With GGA-PBEsol, we obtain for MgAg5P (P4/mmm) an enthalpy of formation of -0.02 eV/atom.
With GGA-PBE, we obtain for TaMoCo6 (P4/mmm, no. 123) an enthalpy of formation of -0.13 eV/atom.
Calculations on Cd2V3O8 (C2/m) with PBE+U yield an enthalpy of formation of -2.17 eV/atom.
With LAK, we obtain for HfSnS4 (I-4) (remark: doubtful: it includes the strain energy of another functional's geometry) an enthalpy of formation of -1.00 eV/atom.
Calculations on BaSrMg4Sb4 (P-3m1, no. 164) with GGA-PBE yield an enthalpy of formation of -0.76 eV/atom.
Calculations on W5MoN6 (P-6m2, no. 187) with GGA-PBEsol (remark: doubtful: it includes the strain energy of another functional's geometry) yield an enthalpy of formation of -0.32 eV/atom.
With RPBE, we obtain for InAl6Sb7 (R3m, no. 160) an enthalpy of formation of -0.19 eV/atom.
With GGA-PBEsol, we obtain for FeCoGe2 (P21, no. 4) an enthalpy of formation of -0.25 eV/atom.
With revPBE, we obtain for zinc germanium nitride (ZnGeN2) (R3m, no. 160) an enthalpy of formation of 0.10 eV/atom.
With MACE-MPA-0 (machine-learned potential), we obtain for Ga3PAsSb (Cm) an enthalpy of formation of -0.30 eV/atom.
Calculations on Ge3Si3N8 (Cc, no. 9) with GGA-PBE yield an enthalpy of formation of -0.52 eV/atom.
Calculations on Ir2N (Fm-3m) with MACE-MPA-0 (machine-learned potential) yield an enthalpy of formation of 1.34 eV/atom.